Computed values

## calcium silver germanide (CaAg₆Ge₂) [P4/mmm, No. 123]
r2SCAN results
formation energy per atom: -0.15 eV per atom